Simulation summary

r2SCAN+rVV10 predicts that Fm-3m VN(100) on Fm-3m CdO(100) has a shortest distance across of 2.03 Å and an interface dipole of -0.130 eV. r2SCAN+rVV10 predicts that Al (110) on top of YScO3 (001) has a shortest distance across of 1.78 Å and an interface dipole of 0.828 eV. r2SCAN+rVV10 gives VB (010) on top of Te2SO7 (010) a shortest distance across of 2.06 Å and an interface dipole of -1.43 eV. r2SCAN+rVV10 predicts that MoC (10-11) on top of Mg2Ge (111) has a shortest distance across of 2.21 Å and an interface dipole of 1.09 eV. r2SCAN+rVV10 gives ScPd3 (100) on top of ZnIn2Se4 (100) a shortest distance across of 2.42 Å and an interface dipole of -0.945 eV. r2SCAN+rVV10 predicts that Pbam Ru5Si3(010) on Fm-3m RbF(100) has a shortest distance across of 1.85 Å and an interface dipole of 2.78 eV. r2SCAN+rVV10 gives MoB2 (10-11) on top of Zn3Mo2O9 (001) a shortest distance across of 1.48 Å. r2SCAN+rVV10 gives tetragonal MoO2 (100) on top of PbS (111) a shortest distance across of 2.71 Å and an interface dipole of 1.62 eV.